DFT results

CaCoOS (P63mc)
functional: r2SCAN
first-neighbor distance r(Co–O): 1.86 Å
first-neighbor distance r(Ca–O): 2.27 Å
first-neighbor distance r(Co–S): 2.30 Å